* yttrium and phosphorus co-doped o-HfO2 (Pbcn), dopant contents 3.12% Y and 3.12% P of cation sites, stress-free, Hf30YPO64 SQS supercell, one configuration: r²SCAN+rVV10 average QTAIM atomic charge of Y 2.26 e, average QTAIM atomic charge of Hf 2.73 e, average QTAIM atomic charge of P 3.83 e, average QTAIM atomic charge of O -1.38 e